Computed values

* InGa4AlSb6 (#8): HSE06 lattice parameter a 7.581 Å, unit-cell parameter b 13.13 Å, length of lattice vector c 7.212 Å, crystallographic density Dx 5.324 g/cm³, average nearest-neighbour interatomic distance 2.671 Å, conventional-cell β 90.01 degrees
* Ga6PAs2Sb3 (#8): r2SCAN lattice parameter a 13.74 Å, unit-cell parameter b 4.151 Å, length of lattice vector c 11.71 Å